Calculations on an O atom (neighbours Zn at 2.01 Å (which has 4 O), In at 2.03 Å (4 O), In at 2.17 Å (6 O), In at 2.23 Å (6 O); 3.92 Å from the defect) at an O vacancy (charge +2; the missing O was bonded to 3 In and 1 Zn; nearest metals In at 2.3 Å, Zn at 2.4 Å, In at 2.7 Å, In at 2.8 Å and In at 3.0 Å) in a-InZnO (In:Zn = 2:1) with r²SCAN with half a core hole (remark: such values missed their lab check; a learned potential made the glass; includes a lasting rearrangement of the glass) yield a shift of the onset of the O K-edge absorption (relative to the same atom without the defect) of 0.08 eV and a shift of the centroid of the O K-edge absorption (relative to the same atom without the defect) of 0.08 eV.
Calculations on a Si3≡C• dangling bond near the Al₂O₃/4H-SiC(0001) interface (1.0 Å into the 4H-SiC from interface 2, the C face, (000-1), of 4H-SiC against Al2O3, total charge 0, reaction: C• + H2 → C-H + H) with HSE06 (remark: one path at one site in one model; the dangling bond's spin starts on another atom; an end point may not be fully relaxed; this method missed its lab check) yield a reaction energy from separated reactants to separated products of 0.32 eV.
With harmonic transition-state theory on rev-vdW-DF2, we obtain for TaF₅* → TaF₄* + F* on Cl-precovered, Si-terminated TaSi₂(101̄2) (7.9 Cl/nm²) (1.53 nm² cell) (remark: this method missed its lab check on clean surfaces' barriers; the surface itself rearranges; counts from the reactant's rearranged layer; the top may be too high, as its layer is in a higher form than the reactant's; may include a further rebuilding of the surface; may be too fast, as any rise to the separated fragments isn't counted) a log10 of the reaction probability per collision from the gas (300 °C, if the layer doesn't block it) of -17.4.
With LAK on r²SCAN geometries, we obtain for an O atom (bonded to 2 In and 2 Ga; 3.76 Å from the defect) at interstitial H (charge +1; as a hydroxyl; nearest metals Ga at 2.3 Å, Ga at 2.4 Å, In at 2.8 Å, Ga at 3.0 Å and Ga at 3.0 Å) in amorphous In-Ga oxide (In:Ga = 1:2) (remark: such values missed their lab check; a learned potential made the glass) a quadrupole coupling C_Q of ¹⁷O of 2.79 MHz.
Calculations on an F atom (bonded to Hf; one of 2 alike) of intact adsorbed HfF4 on bare Co(0001) (coverage 1.19 per nm²) with PBEsol ΔSCF on r²SCAN+rVV10 geometries (remark: its lab check passed, but had no case like this) yield a core-level F 1s binding energy (from the Fermi level, calibrated to one measured line) of 684.51 eV.
With rev-vdW-DF2, we obtain for the reaction RuCl₂(CO)₃* + H* → RuCl(CO)₃* + HCl* on Ru(0001) precovered with 9.8 H per nm² (1.02 nm² cell) (remark: the barrier may be too high, as the path starts above the reactants' lowest state; the barrier may be too low, as DFT didn't follow the whole path; DFT didn't follow the whole path) a Ru-Cl distance in the transition state (breaking bond) of 2.62 Å, a Cl-H distance in the transition state (forming bond) of 1.47 Å, a magnitude of the transition state's imaginary frequency (rigid slab) of 76 cm-1, a net Bader charge on the adsorbate in the transition state of -0.55 e and a zero-point correction to the forward barrier of -0.07 eV.
With optB88-vdW on rev-vdW-DF2 geometries, we obtain for an ordered monolayer of the alcohol C4H10O (R-OH → RO* + ½ H2, R = butyl) on pristine TiN(100) (4.48 molecules per nm², 2 per cell) (remark: not checked against measurements; noisy by about 0.05 eV) a work function of the uncoated surface of 3.19 eV.
With B3LYP-D4/C-PCM, we obtain for the second transition state in the aqueous cleavage of the Ge-O bond of Ge(OH)3-OSiH3 (a cluster model of SiGe's oxide) by HF (1 further explicit water, etchant at 1 mol/L, associative path; at this point: 2 H transfers) a Ge-O distance (bond to the leaving group) of 1.874 Å and a magnitude of the imaginary frequency of 416 cm-1.
With PBEsol on r²SCAN geometries, we obtain for vacancy-assisted lanthanum migration in NbC (Fm3̄m, no. 225) (on Nb's site, paired with a vacancy of Nb) (remark: not checked against measurements; the ideal crystal is unstable in this method; may not be converged with the cell's size; the host rearranges differently round the pair and the lone vacancy; in the lowest pair an atom of C has filled the Nb vacancy and left its own site empty) a solute-vacancy binding energy (positive if they attract) of 1.20 eV.
Calculations on a lone Nb adatom at a step of Au(100) whose edge runs along a close-packed row with GGA-PBEsol (remark: the same calculation in r2SCAN+rVV10 missed its lab check on barriers; the adatom is metastable, as it's lower once it enters or rearranges the surface) yield a hopping barrier along the step's foot of 0.501 eV.
With r²SCAN+rVV10//rev-vdW-DF2, we obtain for SiH₃N(CH₃)₂ on the Si-terminated CoSi₂(111) surface bearing 3.4 acetylacetonate ligands per nm² (1.49 nm² cell, acac: acetylacetonate) (remark: the same calculation in rev-vdW-DF2 missed its lab check on clean surfaces; the surface itself rearranges; the layer rearranges into a lower form than its reference; an adsorbed state may be short-lived; it may split as it lands; the layer has a lower arrangement that the search missed; the clean surface's cell may differ in width; it binds differently on the clean surface) a change in adsorption energy from the clean surface (positive if weaker) of 0.80 eV.
Calculations on an interstitial carbon atom (Cᵢ) in Mo₃Si (Pm3̄n, no. 223) (most stable site, C next to 1 Si and 1 Mo) with r²SCAN yield a shortest C-Si distance of 1.74 Å, a shortest C-Mo distance of 1.92 Å and a distance of C from the nearest ideal Si site of 1.19 Å.
Calculations on AlN in the NaCl (B1) structure containing 6.25% magnesium and 2.08% molybdenum on the metal sites (stress-free, one quasi-random Al44Mg3MoN48 cell) with GGA-PBEsol (remark: the same calculation in r2SCAN+rVV10 missed its lab check) yield an energy relative to the wurtzite phase of 159.6 meV per formula unit.
Calculations on B on Si's site with added H near the interface of pseudomorphic Si0.75Ge0.25 on Si(001) (3.4 Å into the Si from interface 1) with r²SCAN (remark: one site in one model; the passivant doesn't stay bonded at the defect; not checked against measurements) yield a binding energy (positive if bound) relative to a free H atom (charge -1 before and after) of 0.47 eV.
Calculations on the reaction SiH3Cl(g) → SiH2Cl* + H* (dissociative adsorption; SiH2Cl goes to the Ge rest atom and H to the Ge adatom) at an adatom and the nearest rest atom (bare Ge and bare Ge) on clean Ge(111)-2×2 with adatoms (1.66 nm² cell) with HSE06-D3(BJ)//r²SCAN+rVV10 (remark: r2SCAN+rVV10 missed its lab check on barriers) yield an activation barrier (from the adsorbed state) of 0.69 eV, a transition-state energy (relative to the separated reactants) of 0.22 eV, a reverse barrier of 0.54 eV and an overall barrier (largest rise from any state to a later one) of 0.69 eV.
Calculations on fluorine on the oxygen site next to sulfur on the oxygen site (F_O–S_O) in alpha-quartz SiO₂ (net spin 1 μB at charge 0 and 0 μB at charge -1, in a metastable form at charge -1) with HSE06 + one-dimensional multiphonon theory (remark: one charge is never the lowest (negative U); one vibration describes it poorly; near or past the s-wave limit, so it only shows fast capture; depends on where the coupling is taken; such values missed their lab check badly, and real capture can be far faster) yield a direct multiphonon capture cross-section at 300 K (electron capture at charge 0) of 8.6e-14 cm², a direct multiphonon capture cross-section at 150 K (electron capture at charge 0) of 1.1e-13 cm², a direct multiphonon capture cross-section at 450 K (electron capture at charge 0) of 7.9e-14 cm², a direct multiphonon capture coefficient at 300 K (electron capture at charge 0) of 1.4e-06 cm³/s and an activation energy of the capture cross-section near 300 K (electron capture at charge 0) of -0.01 eV.
Calculations on an O atom (bonded to 4 In; 3.93 Å from the defect) at interstitial H (charge +1; as a hydroxyl; nearest metals Ga at 2.4 Å, In at 2.6 Å, In at 2.7 Å, In at 2.9 Å and In at 3.1 Å) in amorphous In-Ga oxide (In:Ga = 3:1) with HSE06 on r²SCAN geometries (remark: such values missed their lab check; a learned potential made the glass) yield a quadrupole coupling C_Q of ¹⁷O of 3.13 MHz.
Calculations on the transition state for diffusion of B into the Al-terminated θ-CuAl2(001) surface (1.4 B atoms/nm², between its most stable site up to 2.15 Å deep and that 2.15 to 5 Å deep) with rev-vdW-DF2 yield a vibrational frequency of B in the fixed host (lower of two modes across the path) of 401 cm⁻¹ and a vibrational frequency of B in the fixed host (higher of two modes across the path) of 604 cm⁻¹.
Calculations on the reaction Zr(CH3O)(MeCp)(CH3)* → Zr(CH3O)(MeCp)* + CH3* on Al-terminated D023-ZrAl3(110) with harmonic transition-state theory on RPBE//rev-vdW-DF2 yield a log10 of the forward rate constant in s⁻¹ (200 °C) of 10.5, a log10 of the forward rate constant in s⁻¹ (300 °C) of 11.0, a log10 of the forward rate constant in s⁻¹ (400 °C) of 11.4 and a log10 of the backward rate constant in s⁻¹ (300 °C, per site at unit coverages) of 5.6.
With r²SCAN, we obtain for one impact of a neutral 25 eV Kr atom on Si(100)-(2×1):Br with one Br per dimer Si atom (incident along the normal, aimed at a point 0.1 Å from the highest Si atom, on a line that passes 0.77 Å from Br 2.1 Å above the top and 0.10 Å from Si at the top, slab at 0 K) (remark: not checked against measurements; one trajectory, not a mean) a lasting energy change (of the relaxed slab and whatever left it, at rest, over the untouched slab and the free projectile) of 5.82 eV.
With RPBE//rev-vdW-DF2, we obtain for the reaction CH3C(CH2)CH2* → tmm* + H* on Al-terminated Ni2Al3(10-11) (tmm: trimethylenemethane) an activation barrier from the adsorbed reactant of 0.94 eV.
With LDA on PBEsol geometries, we obtain for O atoms randomly occupying interstitial sites in TiSi₂ (Cmcm, no. 63) (6.1 per 100 lattice sites, begun on the site that a later DFT search found) a change in energy per interstitial (if begun instead on the site that a learned potential chose) of 0.11 eV.
With DD-RSH-CAM, we obtain for Pb on Sb's site in orthorhombic Sb2Se3 (Pnma) (on the 4c site with 6 Se neighbours at a mean 2.95 Å) (remark: this method missed its lab check) a highest stable charge of 1 e and a lowest stable charge of -1 e.
With LDA on r²SCAN+rVV10 geometries, we obtain for a shorted wurtzite-Al₀.₆₇Sc₀.₃₃N (0001) capacitor with W(110) as the lower and Al(111) as the upper electrode (8 cation planes thick, ordered alloy with zigzag chains of the rarer cation, bcc W and fcc Al strained to fit the film, abrupt single-domain model) (remark: not checked against measurements; an electrode reconstructed) a difference between the polarities in the two interfaces' mean electron barrier (polarized up minus down) of -0.23 eV and an energy difference between the polarities (polarized up minus down) of 0.22 J/m².